- Ti<sub>16</sub>Sn<sub>3</sub>TeO<sub>40</sub> (#1): r2SCANh energy of formation -2.98 eV/atom